First-principles data

Formula & System & Theory & Remark & Harm. freq. [cm⁻¹] \\
\hline
hydroxylated α-cristobalite SiO$_2$(101) (single silanols, 4.9 OH/nm²) & band of the O-H stretch of OH bonded to Si (one mode per cell) at the reacting site before the step B-O-H* + HfCl4 → B-O-HfCl3* + HCl (earlier: BCl3 binds at O-H and loses Cl as HCl, then H2O replaces the grafted group's Cl with OH, releasing HCl (twice)), supercell cross-section 1.6 nm² & PBEsol & such values missed their lab check in r2SCAN+rVV10 & 3655 \\